At the r2SCAN meta-GGA level, Pb2CdSnTe4 (R3m) ([0001] axis strained uniaxially by +2%) shows a strain-induced change in total energy of 1.367 meV atom⁻¹ and a uniaxial stress σ (positive in tension) of 0.619 GPa.
At the DFT (PBEsol) level, TaPt5 (C2/m) (+1.5% biaxial strain in the (001) plane) (remark: without LO-TO splitting) shows a highest Γ-point phonon frequency of 180 1/cm.
According to r2SCAN meta-GGA, RuCo2Ni2 (R-3m) (+0.8% (0001) biaxial strain) has a DOS within ~0.2 eV of EF of 1.073 states/eV per atom, a near-EF spin polarization of -36.40 %, a maximum atom-resolved spin moment of 1.962 μ_B, a strain-induced change in total energy of 2.331 meV atom⁻¹ and a mean in-plane stress (negative in compression) of 3.912 GPa.
According to DFT (PBEsol), VIrCo (P63/mmc) (biaxially strained by +1.5% in the (0001) plane, cell otherwise fixed) has a DOS within ~0.2 eV of EF of 0.725 states/eV per atom, a strain-induced change in total energy of 12.42 meV atom⁻¹ and a mean in-plane stress (negative in compression) of 10.45 GPa.
According to vdW-DF-C09, CoNi2CuAl4 (Pmmm) has a cell volume per atom of 12.1 Å³/atom.
At the DFT (PBEsol) level, Hf3NbCN3 (Immm) shows a lowest optical-branch frequency at the BZ center (negative for an imaginary mode) of 116.3 1/cm, an electron-phonon interaction constant lambda of 0.706 and an electron MFP at room temperature of 5.146 nm.
At the r²SCAN+D3(BJ) level, Ba2AlO3Br (P4/nmm) shows a lowest optical-branch frequency at the BZ center (negative for an imaginary mode) of 35.75 1/cm, a mean high-frequency relative permittivity of 3.732, a static refractive index n(0) averaged over directions of 1.932 and an optical birefringence (extraordinary minus ordinary) of -0.008.
According to HSE06+D3(BJ), Nb2SnSSe5 (P3m1) has a cell volume per atom of 21.1 Å³/atom.
At the r2SCAN meta-GGA level, AgCu3O2 (P2) shows a density of 6.542 g/cm^3, a mean distance to the closest neighbouring atom of 1.873 Å, a lattice constant a of 4.372 Å, a b lattice parameter of 4.224 Å, a lattice constant c of 9.173 Å and an angle β between the conventional lattice vectors a and c of 98.00 deg.
At the HSE12+SOC level, B2 AuMg (Pm-3m) (remark: without LO-TO splitting) shows a highest Γ-point phonon frequency of 202 1/cm.
At the HSE06 hybrid DFT level, Cs3SO4Br (P-43m) shows a density of 3.382 g/cm^3, a mean distance to the closest neighbouring atom of 2.285 Å, a lattice constant a of 6.559 Å and a mean bond length between the Br site and its 6 nearest neighbours of 3.279 Å.
According to RPA@r²SCAN, Ta2WNbP4 (P-6m2) has a formation energy per atom of -0.87 eV per atom.
At the r2SCAN meta-GGA level, CV2 (P-3m1) ([11-20] axis strained uniaxially by -1.2%) shows a mean lateral strain ε_lat of 0.294 %.
According to DFT-LDA, ordered Hf1.5Ti0.5CN (Cmmm) has a calculated band gap of 0.00 eV.
At the r²SCAN+D3(BJ)-ATM level, AlSiO3 (P-31m) shows a mean high-frequency relative permittivity of 3.036, a static refractive index n(0) averaged over directions of 1.742 and an optical birefringence (extraordinary minus ordinary) of -0.035.
According to DFT (PBEsol), LaPt (P63/mmc) has a cell volume per atom of 25.7 Å³/atom.
According to HSE06 hybrid DFT, ordered In0.5Al0.5N (R-3m) (at p = 2.5 GPa) has a calculated direct gap Eg,dir of 3.661 eV. Measurements on In0.5Al0.5N (alloy, wurtzite, P63mc) find an optical gap of 2.56 eV (film, sputtered on sapphire, degenerate n-type 10^20-10^21 cm-3, Burstein-Moss shifted).
At the DFT (PBEsol) level, KGeO2H (Cmcm) shows an electron effective mass m* of 0.80 m0.
At the DFT-LDA level, Cd3HgS2Se2 (R3m) (remark: without LO-TO splitting) shows a highest Γ-point phonon frequency of 287 1/cm.
At the DFT (PBEsol) level, ordered W1.5Mo1.5Al (R32) shows a formation energy per atom of -0.16 eV per atom.
At the RPA@r²SCAN level, VRuCu2 (P4/mmm) shows a formation energy per atom of 0.03 eV per atom.
At the rev-vdW-DF2 level, Hf3ZrGeSi (C2) shows a DOS within ~0.4 eV of EF of 0.487 states/eV per atom and a mixing enthalpy with respect to I422 Hf4GeSi and I422 Zr4GeSi of -7.202 meV atom⁻¹.
According to r²SCAN+rVV10, ordered GeS0.5Se1.5 (P-3m1) has a density of 5.154 g/cm^3, a mean distance to the closest neighbouring atom of 2.502 Å, a lattice constant a of 7.101 Å, a lattice constant c of 6.112 Å and a mean bond length between the Ge site and its 6 nearest neighbours of 2.519 Å.
At the HISS level, ordered CdSe0.5Te0.5 (P3m1) shows a calculated band gap of 1.40 eV.